Computed values

crystal; symmetry; system; method; result
BiK₂CsF₆; R3; -; HISS+SOC; calculated smallest direct gap 6.328 eV
Ag₂Tl₂SeTe; P6̄m2; -; hybrid DFT (HSE06); "calculated smallest direct gap 0.319 eV; hole mass (harmonic mean over directions) 0.119 m_e"
BiTeF; P6₃mc; -2% (0001) biaxial strain; SOGGA; calculated smallest direct gap 1.448 eV
In5GaAs6; P31m; -; hybrid DFT (HSE06); calculated smallest direct gap 0.480 eV
Mg5S4Te; I-4m2; -2% biaxial strain in the (001) plane; hybrid DFT (HSE06); calculated smallest direct gap 2.733 eV
SnInF₅; Immm; +1.5% (001) biaxial strain; DD-RSH-CAM; calculated smallest direct gap 5.909 eV
CoSbS₄; C2/m; lattice fixed to that of CoAsS₄; DFT-LDA; calculated smallest direct gap 0.887 eV
InCd₂PN₄; Pmn2₁; -; DD-RSH-CAM; calculated smallest direct gap 1.751 eV